Computed values

[vdW-DF-cx] Y2Sc3N5 [I4/mmm], O substituting for N (next to 6 Sc), 20% O (remark: doubtful): total spin magnetic moment of the cell = 0.078 μ_B, largest local magnetic moment (spin contribution) = 0.053 μ_B
[PBEsol] diantimony trisulfide (Sb2S3), Sn_Sb (3-fold site) in a sheet, 1/12 substitution (remark: doubtful): total spin magnetic moment of the cell = 0.500 μ_B, largest local magnetic moment (spin contribution) = 0.106 μ_B
[PBEsol] hafnium zirconate (HfZrO4) [I4_1/a, No. 88], Vac_Zr[0], 24 atoms per supercell (remark: doubtful: the cell isn't fully relaxed): total spin magnetic moment of the cell = 4.001 μ_B, largest local magnetic moment (spin contribution) = 0.596 μ_B
[r2SCAN] MnPd2Li [Fm-3m, No. 225], Bi_Li, 1/8 substitution (remark: doubtful): total spin magnetic moment of the cell = 36.99 μ_B
[LDA] Cd3Zn3S4Se2 [P3m1, No. 156], Al_Cd (site 2 of 3), 1/9 substitution (remark: doubtful): total spin magnetic moment of the cell = 0.000 μ_B, largest local magnetic moment (spin contribution) = 0.000 μ_B
[r2SCAN] ZnSiN2 [R3m], neutral Zn vacancy, 28-atom cell (remark: doubtful): total spin magnetic moment of the cell = 2 μ_B
[PBEsol] MnO [R-3m], neutral O vacancy, 28-atom cell: total spin magnetic moment of the cell = 0.000 μ_B, largest local magnetic moment (spin contribution) = 4.272 μ_B
[PBEsol] SnSiO4 [Cmmm, No. 65], Vac_Sn[0], +1% biaxial strain in the (001) plane ({001} in the parent tetragonal cell), 24-atom supercell (remark: doubtful: the moment doesn't fit the electron count, so bands are partly filled on this k-mesh): total spin magnetic moment of the cell = 1.504 μ_B, largest local magnetic moment (spin contribution) = 0.142 μ_B
[PBEsol] Mg5ZnO6 [C2/m, No. 12], N_O (next to 5 Mg and 1 Zn), 1/12 substitution: total spin magnetic moment of the cell = 1 μ_B, largest local magnetic moment (spin contribution) = 0.602 μ_B
[PBEsol+U] delafossite AgRhO2 [R-3m, No. 166], Mn_Ag, x_Mn = 25% (remark: doubtful: the moment doesn't fit the electron count, so bands are partly filled on this k-mesh): total spin magnetic moment of the cell = 4.509 μ_B, largest local magnetic moment (spin contribution) = 4.187 μ_B
[HSE06] WMoN2 [P3m1, No. 156], Mn_Mo, x_Mn = 11.1%: total spin magnetic moment of the cell = 2.059 μ_B, largest local magnetic moment (spin contribution) = 2.936 μ_B
[PBE] germanium (Ge), Vac_Ge[0], 32 atoms per supercell (remark: doubtful): total spin magnetic moment of the cell = 0.009 μ_B
[PBEsol] MgInAlO4 [R3m, No. 160], Mg_Al[0], 28 atoms per supercell: total spin magnetic moment of the cell = 0.999 μ_B, largest local magnetic moment (spin contribution) = 0.121 μ_B
[WC] rutile SnO2 [P42/mnm], neutral Sn vacancy, 24-atom cell: total spin magnetic moment of the cell = 3.942 μ_B, largest local magnetic moment (spin contribution) = 0.564 μ_B
[PBE] MgZnO2 [P-4m2], Au substituting for Mg, 12.5% Au: total spin magnetic moment of the cell = 0.999 μ_B, largest local magnetic moment (spin contribution) = 0.323 μ_B
[PBE] silicon(IV) oxide (SiO2) [P1, No. 1], H_i[0], 24 atoms per supercell: total spin magnetic moment of the cell = 1 μ_B